[DFT-LDA] PtB (platinum monoboride) in P3̄m1, (112̄0) surface, 9.2 Å film (remark: doubtful: it includes the strain energy of another functional's geometry): γ_surf = 2.2 J/m²
[HSE06 hybrid DFT] MoSi2 in Pnma, (001) surface, 16.7 Å film (remark: doubtful: it includes the strain energy of another functional's geometry): γ_surf = 2.9 J/m²
[r2SCAN meta-GGA] Ta₄NbIr₅ (101) in P4/mmm, 11.3 Å film: γ_surf = 3.0 J/m²
[r2SCAN meta-GGA] ScTiN (100) in Pnma, 10.6 Å film (remark: doubtful: the cells may differ in a second way, such as a distortion that only some of them made, so their differences needn't come from the stated change): γ_surf = 1.8 J/m²